DFT results

| Crystal | Space group | Case | Functional | Remark | Result |
|---|---|---|---|---|---|
| bixbyite In2O3 | - | Mo substitutional on In (MoIn), 6-fold O-coordinated In site, mean distance 2.19 Å, total magnetic moment 0 μB for q = +3 and 1 μB for q = +2 | DFT-HSE06 | from an extrapolated curve; such barriers missed their lab check, and real ones can be far lower | classical thermal barrier for electron capture from the 1D configuration-coordinate model, starting charge state +3 0.00 eV |
| monoclinic HfO2 | P21/c | interstitial C, net spin 1 μB at charge -1 and 0 μB at charge -2, in a metastable form at charge -1 | DD-r²SCAN | one charge is never the lowest (negative U); the host also self-traps holes; from an extrapolated curve; such barriers missed their lab check, and real ones can be far lower | classical hole-capture energy barrier from the crossing of the configuration-coordinate curves, initial charge -2 1.98 eV |
| β-Si3N4 | P6_3/m | P substitutional on N (PN), nitrogen site having 3 silicon neighbours, mean distance 1.74 Å, excess of spin-up over spin-down worth 1 μB at charge -1 and 0 μB at charge -2, charge -1 relaxed to a metastable form | DFT-HSE06 | one charge is never the lowest (negative U); such barriers missed their lab check, and real ones can be far lower | classical thermal barrier for electron capture from the 1D configuration-coordinate model, starting charge state -1 0.23 eV; electron capture barrier from Marcus theory (initial charge state -1) 0.30 eV; hole capture barrier from Marcus theory (initial charge state -2) 1.77 eV |
| 4H-SiC | - | As–vacancy complex (AsSi–VC), on the C h site and the Si h site, net spin polarization 0 μB in the +1 charge state and 1 μB in the 0 charge state | DFT-HSE06 | the carrier changes its orbital on the way; from an extrapolated curve; such barriers missed their lab check, and real ones can be far lower | classical thermal barrier for electron capture from the 1D configuration-coordinate model, starting charge state +1 0.11 eV |
| hexagonal GaN | - | Ru substitutional on Ga (RuGa), total magnetic moment 3 μB for q = 0 and 4 μB for q = -1, metastable configuration at q = 0 | DFT-r2SCAN | a lower electronic state was found; the spin is unsure; the carrier changes its orbital on the way; from an extrapolated curve; such barriers missed their lab check, and real ones can be far lower | classical thermal barrier for electron capture from the 1D configuration-coordinate model, starting charge state 0 0.12 eV; classical hole-capture energy barrier from the crossing of the configuration-coordinate curves, initial charge -1 1.73 eV |
| alpha-Al2O3 | R-3c | Pd on Al's site, net spin 0 μB at charge +1 and 1 μB at charge 0 | HISS | the carrier changes its orbital on the way; such barriers missed their lab check, and real ones can be far lower | classical hole-capture energy barrier from the crossing of the configuration-coordinate curves, initial charge 0 0.75 eV; hole capture barrier from Marcus theory (initial charge state 0) 0.56 eV |
| HfZrO4 | Pc | Mg substitutional on Hf (MgHf), total magnetic moment 1 μB for q = +1 and 0 μB for q = 0, metastable configuration at q = 0 | DD-r²SCAN | the same atoms are lower as another defect; such barriers missed their lab check, and real ones can be far lower | classical thermal barrier for electron capture from the 1D configuration-coordinate model, starting charge state +1 2.24 eV |
| InGaZnO4 | P2/m | F interstitial (F_i), no cation disorder, net spin moment 3 μB in charge state +2 and 2 μB in charge state +1, charge state +1 being a metastable configuration | HISS | the same atoms are lower as another defect; from an extrapolated curve; such barriers missed their lab check, and real ones can be far lower | classical thermal barrier for electron capture from the 1D configuration-coordinate model, starting charge state +2 0.59 eV; electron capture barrier from Marcus theory (initial charge state +2) 0.78 eV; hole capture barrier from Marcus theory (initial charge state +1) 0.14 eV |
| zinc-blende GaAs | F-43m | Ru on Ga's site, net spin 0 μB at charge +1 and 1 μB at charge 0 | DFT-HSE06 | from an extrapolated curve; such barriers missed their lab check, and real ones can be far lower | classical thermal barrier for electron capture from the 1D configuration-coordinate model, starting charge state +1 0.47 eV |
| monoclinic ZrO2 | - | Te substitutional on O (TeO), 3-fold Zr-coordinated O site, mean distance 2.09 Å, total magnetic moment 0 μB for q = +8 and 1 μB for q = +7 | DD-r²SCAN | it has rearranged away from the named sites; one charge is never the lowest (negative U); an unsure charge correction; one vibration describes it poorly; the host also self-traps holes; such barriers missed their lab check, and real ones can be far lower | classical hole-capture energy barrier from the crossing of the configuration-coordinate curves, initial charge +7 0.00 eV; hole capture barrier from Marcus theory (initial charge state +7) 0.00 eV |
| diamond cubic Si | Fd-3m | interstitial Ta, net spin 1 μB at charge 0 and 0 μB at charge -1 | DFT-r2SCAN | from an extrapolated curve; such barriers missed their lab check, and real ones can be far lower | classical hole-capture energy barrier from the crossing of the configuration-coordinate curves, initial charge -1 1.83 eV |
| alpha-quartz SiO2 | P3221 | interstitial H, net spin 0 μB at charge +1 and 1 μB at charge 0 | DFT-r2SCAN | a lower electronic state was found; one charge is never the lowest (negative U); one vibration describes it poorly; from an extrapolated curve; such barriers missed their lab check, and real ones can be far lower | classical thermal barrier for electron capture from the 1D configuration-coordinate model, starting charge state +1 0.43 eV; electron capture barrier from Marcus theory (initial charge state +1) 0.31 eV; hole capture barrier from Marcus theory (initial charge state 0) 0.00 eV |
| beta-Ga2O3 | C2/m | interstitial C, net spin 0 μB at charge +2 and 1 μB at charge +1 | DFT-r2SCAN | one charge is never the lowest (negative U); the host also self-traps holes; such barriers missed their lab check, and real ones can be far lower | classical hole-capture energy barrier from the crossing of the configuration-coordinate curves, initial charge +1 0.40 eV |
| B4 ZnO | - | N substitutional on O (NO), spin state with total moment 2 μB for defect charge +3 and 1 μB for defect charge +2 | DFT-HSE06 | one charge is never the lowest (negative U); from an extrapolated curve; such barriers missed their lab check, and real ones can be far lower | classical thermal barrier for electron capture from the 1D configuration-coordinate model, starting charge state +3 0.04 eV |
| zinc-blende SiGe | - | Sb–vacancy complex (SbSi–VGe), ordered-alloy cell, N↑ − N↓ equivalent to 1 μB with defect charge 0 and 0 μB with defect charge -1 | DD-r²SCAN | the same atoms are lower as another defect; may be a broken-symmetry spin state; it has rearranged away from the named sites; a lower electronic state was found; the carrier changes its orbital on the way; a real capture probably passes through an excited state; one vibration describes it poorly; from an extrapolated curve; such barriers missed their lab check, and real ones can be far lower | classical thermal barrier for electron capture from the 1D configuration-coordinate model, starting charge state 0 0.04 eV |
| diamond-cubic Ge | Fd-3m | S at a substitutional site (SGe), spin state with total moment 1 μB for defect charge +1 and 0 μB for defect charge 0 | DFT-HSE06 | it has rearranged away from the named sites; one vibration describes it poorly; such barriers missed their lab check, and real ones can be far lower | classical hole-capture energy barrier from the crossing of the configuration-coordinate curves, initial charge 0 0.03 eV |